[transition-state theory on r2SCAN+rVV10] amorphous Si3N4 with 4.3 NH2 and 4.3 NH per nm², reaction N-H* + Ru(EtCp)2 → N-Ru(EtCp)* + EtCpH (Ru(EtCp)2 = bis(ethylcyclopentadienyl)ruthenium) at a full inhibitor layer of benzotriazole (bound by benzotriazole + NH2* → C6H4N3* + NH3; 3.4 per nm²), 1.16 nm² cell, gas at 10 Pa (remark: not checked against measurements; a structure isn't fully relaxed; from a constrained structure, not a true saddle; its edge-sharing tetrahedra may be unusually reactive; one patch of a glass that a learned potential made; the slab has a lower form; with estimated vibrations): Arrhenius activation energy of the surface reaction starting from the adsorbed state at 250 °C = 6.38 eV, log10 of the prefactor of the reaction from the adsorbed state in s⁻¹ at 250 °C = 12.9, lg(k/s⁻¹) for the reaction starting from the adsorbed state, 250 °C = -48.5, log10 of the reactive sticking probability at 250 °C = -61.1
[transition-state theory on r2SCAN+rVV10] amorphous SiO2 with 4.1 OH per nm², reaction O-[C3H9Si]* + HfCpCl3 → O-Hf(C5H5)Cl2* + [C3H9Si]Cl (HfCpCl3 = trichloro(cyclopentadienyl)hafnium) at a full inhibitor layer of (dimethylamino)trimethylsilane (bound by SiMe3(NMe2) + H* → SiC3H9* + C2H7N; 2.8 per nm²), 1.45 nm² cell, gas at 10 Pa (remark: not checked against measurements; one patch of a glass that a learned potential made; the slab has a lower form; with estimated vibrations): Arrhenius activation energy of the surface reaction starting from the adsorbed state at 250 °C = 1.92 eV, log10 of the prefactor of the reaction from the adsorbed state in s⁻¹ at 250 °C = 11.4, lg(k/s⁻¹) for the reaction starting from the adsorbed state, 250 °C = -7.1, log kb (base 10, backward reaction, s⁻¹) at 250 °C = 0.3, log10 of the reactive sticking probability at 250 °C = -20.5
[transition-state theory on rev-vdW-DF2//r2SCAN+rVV10] bare TiN(100), reaction MoF6 → MoF5* + F* at a full inhibitor layer of acetic acid (bound by AcOH → C2H3O2* + ½ H2; 5.6 per nm²), 1.78 nm² cell, gas at 10 Pa (remark: not checked against measurements; each molecule is taken to wait as the bound ion; from a constrained structure, not a true saddle; its electronic state is in doubt; the adsorbed precursor is ionized, so this holds only at about one per cell; the inhibitors move aside, over an unknown barrier; the top may be a constrained point on the way into the layer; with estimated vibrations): Arrhenius activation energy of the surface reaction starting from the adsorbed state at 400 °C = 1.68 eV, lg(k/s⁻¹) for the reaction starting from the adsorbed state, 400 °C = -0.8, log10 of the forward turnover frequency in s⁻¹ at 400 °C, neglecting the reverse reaction = -2.8
[transition-state theory on ωB97M-V//r2SCAN+rVV10] a-Al2O3 with a surface OH coverage of 7.2 per nm², reaction O-H* + HfCl4 → O-HfCl3* + HCl at a full inhibitor layer of (dimethylamino)trimethylsilane (bound by SiMe3(NMe2) + H* → SiC3H9* + C2H7N; 2.7 per nm²), A = 1.11 nm², P = 10 Pa (remark: not checked against measurements; one patch of a glass that a learned potential made; the slab has a lower form; with estimated vibrations): Arrhenius activation energy of the surface reaction starting from the adsorbed state at 250 °C = 0.80 eV, lg(k/s⁻¹) for the reaction starting from the adsorbed state, 250 °C = 5.4, log kb (base 10, backward reaction, s⁻¹) at 250 °C = 9.8, log10 of the reactive sticking probability at 250 °C = -2.8
[transition-state theory on r2SCAN+rVV10] model native oxide of Cu: Cu2O(100), bridging OH coverage 5.6 per nm², reaction O-H* + MoCl5 → O-MoCl4* + HCl at a full inhibitor layer of bis(dimethylamino)dimethylsilane (bound by SiMe2(NMe2)2 + H* → SiC4H12N* + C2H7N; 1.4 per nm²), less one molecule per cell,, A = 1.43 nm², P = 10 Pa (remark: not checked against measurements; with estimated vibrations): Arrhenius activation energy of the surface reaction starting from the adsorbed state at 400 °C = 0.53 eV, log10 of the prefactor of the reaction from the adsorbed state in s⁻¹ at 400 °C = 13.2, lg(k/s⁻¹) for the reaction starting from the adsorbed state, 400 °C = 9.3, log kb (base 10, backward reaction, s⁻¹) at 400 °C = 11.0, log10 of the reactive sticking probability at 400 °C = 0.0
[transition-state theory on rev-vdW-DF2//r2SCAN+rVV10] bare Mo(110), reaction Mo(cht)(CO)3 → Mo(cht)(CO)2* + CO* (Mo(cht)(CO)3 = tricarbonyl(cycloheptatriene)molybdenum) at a full inhibitor layer of aniline (bound by aniline → C6H6N* + ½ H2; 2.6 per nm²), 1.54 nm² cell, gas at 10 Pa (remark: not checked against measurements; a higher saddle may lie on the way; from a constrained structure, not a true saddle; its electronic state is in doubt; with estimated vibrations): Arrhenius activation energy of the surface reaction starting from the adsorbed state at 250 °C = 1.86 eV, lg(k/s⁻¹) for the reaction starting from the adsorbed state, 250 °C = -8.2
[transition-state theory on optB88-vdW//r2SCAN+rVV10] clean tungsten (110) surface, reaction [C6H13S]* + Mo(CO)6 → [C6H13S]Mo(CO)5* + CO at a full inhibitor layer of hexanethiol (bound by HexSH → C6H13S* + ½ H2; 6.1 per nm²), A = 1.48 nm², P = 10 Pa (remark: not checked against measurements; a higher saddle may lie on the way; from a constrained structure, not a true saddle; the top may be a constrained point on the way into the layer; with estimated vibrations): Arrhenius activation energy of the surface reaction starting from the adsorbed state at 250 °C = 3.20 eV, lg(k/s⁻¹) for the reaction starting from the adsorbed state, 250 °C = -20.9, log kb (base 10, backward reaction, s⁻¹) at 250 °C = 7.9, log10 of the reactive sticking probability at 250 °C = -35.1
[transition-state theory on optB88-vdW//r2SCAN+rVV10] clean copper (111) surface, reaction Hf(NMe2)4 → C8H23HfN4* + H* (by C-H scission; Hf(NMe2)4 = tetrakis(dimethylamido)hafnium) at a full inhibitor layer of methanethiol (bound by MeSH → CH3S* + ½ H2; 6.1 per nm²), A = 1.48 nm², P = 10 Pa (remark: not checked against measurements; an unconfirmed saddle; the inhibitors move aside, over an unknown barrier; with estimated vibrations): Arrhenius activation energy of the surface reaction starting from the adsorbed state at 250 °C = 1.90 eV, lg(k/s⁻¹) for the reaction starting from the adsorbed state, 250 °C = -8.4, log10 of the reactive sticking probability at 250 °C = -20.1
[transition-state theory on r2SCAN+rVV10] clean TiSi2(001) with the C54 structure, reaction [C2H5O]* + HfCl4 → Cl* + [C2H5O]HfCl3 at a full inhibitor layer of ethanol (bound by EtOH → C2H5O* + H*; 5.1 per nm²), A = 1.57 nm², P = 10 Pa (remark: not checked against measurements; the slab has a lower form; with estimated vibrations): Arrhenius activation energy of the surface reaction starting from the adsorbed state at 250 °C = 0.65 eV, log10 of the prefactor of the reaction from the adsorbed state in s⁻¹ at 250 °C = 11.9, lg(k/s⁻¹) for the reaction starting from the adsorbed state, 250 °C = 5.7, log kb (base 10, backward reaction, s⁻¹) at 250 °C = 12.4, log10 of the reactive sticking probability at 250 °C = -8.5
[transition-state theory on rev-vdW-DF2//r2SCAN+rVV10] bare Co(0001), reaction Ru(EtCp)2 → C14H17Ru* + H* (by C-H scission; Ru(EtCp)2 = bis(ethylcyclopentadienyl)ruthenium) at a full inhibitor layer of aniline (bound by aniline → C6H6N* + ½ H2; 2.0 per nm²), 1.47 nm² cell, gas at 10 Pa (remark: not checked against measurements; the inhibitors move aside, over an unknown barrier; with estimated vibrations): Arrhenius activation energy of the surface reaction starting from the adsorbed state at 250 °C = 0.99 eV, lg(k/s⁻¹) for the reaction starting from the adsorbed state, 250 °C = 3.6, log kb (base 10, backward reaction, s⁻¹) at 250 °C = 4.1, log10 of the reactive sticking probability at 250 °C = -6.1
[transition-state theory on ωB97M-V//r2SCAN+rVV10] amorphous WO3 with 4.1 OH per nm² (a model of tungsten's native oxide), reaction OH* + BuPO3H2 → O2P(OH)Bu* + H2O (BuPO3H2 = butylphosphonic acid), 1.46 nm² cell, gas at 10 Pa (remark: r2SCAN+rVV10 missed its lab check on sticking probabilities; an upper limit; from a constrained structure, not a true saddle; one patch of a glass that a learned potential made; with estimated vibrations): Arrhenius activation energy of the surface reaction starting from the adsorbed state at 250 °C = 1.05 eV, lg(k/s⁻¹) for the reaction starting from the adsorbed state, 250 °C = 1.9, log10 of the reactive sticking probability at 250 °C = -3.0
[transition-state theory on optB88-vdW//r2SCAN+rVV10] clean ruthenium (0001) surface, reaction [C2H5S]* + HfCl4 → Cl* + [C2H5S]HfCl3 at a full inhibitor layer of ethanethiol (bound by EtSH → C2H5S* + ½ H2; 6.3 per nm²), A = 1.57 nm², P = 10 Pa (remark: not checked against measurements; from a constrained structure, not a true saddle; with estimated vibrations): Arrhenius activation energy of the surface reaction starting from the adsorbed state at 250 °C = 1.69 eV, lg(k/s⁻¹) for the reaction starting from the adsorbed state, 250 °C = -4.2, log10 of the reactive sticking probability at 250 °C = -17.7
[transition-state theory on rev-vdW-DF2//r2SCAN+rVV10] amorphous TiO2 with 4.1 OH per nm², reaction O-H* + RuCp2 → O-Ru(C5H5)* + CpH (RuCp2 = bis(cyclopentadienyl)ruthenium), 1.46 nm² cell, gas at 10 Pa (remark: this method missed its lab check on sticking probabilities; one patch of a glass that a learned potential made): Arrhenius activation energy of the surface reaction starting from the adsorbed state at 250 °C = 1.52 eV, lg(k/s⁻¹) for the reaction starting from the adsorbed state, 250 °C = -3.0, log kb (base 10, backward reaction, s⁻¹) at 250 °C = 12.5, log10 of the reactive sticking probability at 250 °C = -11.6
[transition-state theory on optB88-vdW//r2SCAN+rVV10] Cl/Si(100)-(2×1) at one Cl per dimer atom, reaction Cl* + PH2(tBu) → PH(tBu)* + HCl (PH2(tBu) = (tert-butyl)phosphine), A = 1.18 nm², P = 10 Pa (remark: r2SCAN+rVV10 missed its lab check on sticking probabilities; a higher saddle may lie on the way; the saddle may be that of another motion): Arrhenius activation energy of the surface reaction starting from the adsorbed state at 250 °C = 1.09 eV, lg(k/s⁻¹) for the reaction starting from the adsorbed state, 250 °C = -0.1, log kb (base 10, backward reaction, s⁻¹) at 250 °C = 5.8, log10 of the reactive sticking probability at 250 °C = -13.3
[transition-state theory on optB88-vdW//r2SCAN+rVV10] a-HfO2 with a surface OH coverage of 6.7 per nm², reaction O-H* + Ru(tmm)(CO)3 → O-Ru(CO)3(tmm·H)* (Ru(tmm)(CO)3 = tricarbonyl(trimethylenemethane)ruthenium) at a full inhibitor layer of (dimethylamino)trimethylsilane (bound by SiMe3(NMe2) + H* → SiC3H9* + C2H7N; 2.5 per nm²), A = 1.19 nm², P = 10 Pa (remark: not checked against measurements; from a constrained structure, not a true saddle; one patch of a glass that a learned potential made; with estimated vibrations): Arrhenius activation energy of the surface reaction starting from the adsorbed state at 250 °C = 2.17 eV, lg(k/s⁻¹) for the reaction starting from the adsorbed state, 250 °C = -9.0, log kb (base 10, backward reaction, s⁻¹) at 250 °C = 3.8, log10 of the forward turnover frequency in s⁻¹ at 250 °C, neglecting the reverse reaction = -14.8
[transition-state theory on optB88-vdW//r2SCAN+rVV10] non-crystalline RuO2 skin on Ru(0001) carrying 3.8 OH groups per nm² (native oxide of ruthenium, modelled), reaction [C6H5N]H* + Hf(NMe2)4 → [C6H5N]Hf(NMe2)3* + HNMe2 (Hf(NMe2)4 = tetrakis(dimethylamido)hafnium) at a full inhibitor layer of aniline (bound by aniline + OH* → C6H6N* + H2O; 3.8 per nm²), less one molecule per cell,, A = 1.57 nm², P = 10 Pa (remark: not checked against measurements; its electronic state is in doubt; one patch of a glass that a learned potential made; with estimated vibrations): Arrhenius activation energy of the surface reaction starting from the adsorbed state at 250 °C = 1.03 eV, lg(k/s⁻¹) for the reaction starting from the adsorbed state, 250 °C = 0.1, log kb (base 10, backward reaction, s⁻¹) at 250 °C = 1.7, log10 of the reactive sticking probability at 250 °C = -7.8
[transition-state theory on optB88-vdW//r2SCAN+rVV10] wurtzite CoO(0001) with 5.7 bridging OH per nm² (a model of cobalt's native oxide), reaction O-H* + HfCl4 → O-HfCl3* + HCl, 1.40 nm² cell, gas at 10 Pa (remark: r2SCAN+rVV10 missed its lab check on sticking probabilities; includes a rearrangement of the surface; other bonds change too; the products lie above the transition state; the saddle covers only an earlier part of the step; the saddle covers only part of the step; this method nearly closes the oxide's gap; with estimated vibrations): Arrhenius activation energy of the surface reaction starting from the adsorbed state at 250 °C = 0.61 eV, lg(k/s⁻¹) for the reaction starting from the adsorbed state, 250 °C = 6.4